Calculated properties

Bi<sub>2</sub>ClISe<sub>2</sub> (Pmn2<sub>1</sub>); DFT-LDA (remark: doubtful: it includes the strain energy of another functional's geometry); E<sub>f</sub>: -0.61 eV per atom